DFT results

Calculations on Mo₃WS₈ [P6̄m2, No. 187] (+2% biaxial strain in the (0001) plane, other dimensions held) with GFN1-xTB (tight binding) (remark: doubtful: it relaxed to a cell whose proportions differ from the given one's by over 8%) yield a calculated Eg of 0.3 eV.
Calculations on Mo₂WCrO₁₂ [Imm2, No. 44] with LDA yield a calculated Eg of 0.3 eV.
With PW91, we obtain for Co₃Pd [R3̄m, No. 166] a calculated Eg of 0.0 eV.
Calculations on Zr₃HfO₈ [Cmmm, No. 65] with PBEsol yield a calculated Eg of 3.6 eV.